Fe2CoNiAl4 [P4/mmm] was studied in PET-OMat-S (machine-learned potential), where its excess enthalpy over a mechanical mixture of Fm-3m FeNiAl2 and Fm-3m FeCoAl2 equals -14.06 meV/atom.